DFT results

With LDA, we obtain for the (110) CoAg₂Cu surface (P4mm) (7.7 Å film) a net spin moment of 0.39 μ_B/atom.

Calculations on a (100)-oriented slab of Mn₂Fe₃ (about 10 Å thick ({211} on the underlying cubic axes)) with PBE yield an electron work function of 4.43 eV.

When HfO2 (phase not stated) is measured, the band gap is 6.0 eV (gate dielectric). Calculations on a neutral Hf self-interstitial in HfO₂ (P3̄m1) (27-atom cell) with r2SCAN+D3(BJ) (remark: doubtful: the moment doesn't fit the electron count, so bands are partly filled on this k-mesh) yield a theoretical max. energy gap near E_F of 4.012 eV and a theoretical HOMO-LUMO gap of 0.000 eV.

With PBEsol, we obtain for Ga4SbAs3 (P-43m) a transverse wave speed c_T in a polycrystalline solid of 2.643 km/s and a Debye characteristic temperature from elastic data of 301.6 K.